Computed values

1. tetragonal BaLa2MnO5 (space group I4/mcm): r2SCAN+U shear modulus 52 GPa, Young's modulus 135 GPa
2. orthorhombic Er3RhB4 (space group Pmmm): DFT-PBEsol shear modulus 98 GPa, Young's modulus 242 GPa
3. tetragonal Ba3Ge4 (space group P4_2/mnm): DFT-PBEsol shear modulus 23 GPa, Young's modulus 57 GPa
4. V13In2 (space group P4/mmm): DFT-r2SCAN shear modulus 46 GPa, Young's modulus 121 GPa
5. cubic Ta2N3: DFT-r2SCAN shear modulus 81 GPa, Young's modulus 221 GPa
6. Ti3C2As (space group R-3m): DFT-r2SCAN shear modulus 107 GPa, Young's modulus 273 GPa
7. orthorhombic BaAg2TiS4 (space group I222): r2SCAN+rVV10 shear modulus 16 GPa, Young's modulus 42 GPa
8. tetragonal CuAu2NbSe4 (space group P-42m): r2SCAN+rVV10 shear modulus 20 GPa, Young's modulus 51 GPa
9. tetragonal Mn3FeCo4As2 (space group I4/mmm): DFT-r2SCAN shear modulus 58 GPa, Young's modulus 151 GPa
10. tetragonal Nd5Zn4Cl2 (space group I4/mmm): r2SCAN+rVV10 shear modulus 23 GPa, Young's modulus 61 GPa
11. CaSnSe2 (space group P4/mmm): r2SCAN+rVV10 shear modulus 31 GPa, Young's modulus 79 GPa
12. orthorhombic Ba2Ti3TaAs4O2 (space group Cmmm): DFT-PBEsol shear modulus 44 GPa, Young's modulus 113 GPa
13. trigonal Ge5Sb2Te5 (space group P3m1): DFT-r2SCAN shear modulus 22 GPa, Young's modulus 52 GPa
14. triclinic Cs2LuYSi2S8 (space group P1): DFT-r2SCAN shear modulus 15 GPa, Young's modulus 37 GPa
15. monoclinic Ni10Ir5OsTe32 (space group C2): DFT-r2SCAN shear modulus 20 GPa, Young's modulus 52 GPa
16. monoclinic In32GeBi30Te (space group Cm): r2SCAN+rVV10 shear modulus 14 GPa, Young's modulus 38 GPa
17. rhombohedral PbHfO3 (space group R3c): r2SCAN+rVV10 shear modulus 64 GPa, Young's modulus 163 GPa
18. tetragonal Bi2O3 (space group P-42_1c): r2SCAN+rVV10 shear modulus 34 GPa, Young's modulus 80 GPa; vs measured: Bi2O3 (β (tetragonal)): Young's modulus 90 GPa (490 nm film on fused quartz, (021) oriented, nanoindentation)
19. trigonal Mg3ZnTeSe3 (space group P3m1): r2SCAN+rVV10 shear modulus 18 GPa, Young's modulus 49 GPa
20. C15 RbBi2: r2SCAN+rVV10 shear modulus 11 GPa, Young's modulus 31 GPa
21. hexagonal Th2Co3Ga (space group P6_3/mmc): DFT-r2SCAN shear modulus 41 GPa, Young's modulus 109 GPa
22. orthorhombic TiMoN2 (space group Pmmn): DFT-r2SCAN shear modulus 216 GPa, Young's modulus 532 GPa
23. LiNbO3-type FeScO3 (space group R3c): DFT-PBEsol shear modulus 71 GPa, Young's modulus 189 GPa
24. Fe2AlN3 (space group P3m1): r2SCAN+rVV10 shear modulus 79 GPa, Young's modulus 208 GPa